Computed values

## clean (110) surface of RuAl, surface Ru atom (bonded to 6 Al and 4 Ru, and to Cl of the adsorbate; 0.1 Å above the adsorbate-free surface's top heavy atom; one of 2 alike) beside intact adsorbed SiH2Cl2, surface concentration Γ = 1.00 nm⁻²
RPBE ΔSCF on r2SCAN+rVV10 geometries results
remark: its lab check passed, but had no case like this; at best metastable, as a reacted form is lower
ΔE_B(Ru 3d5/2) relative to the substrate line: -0.01 eV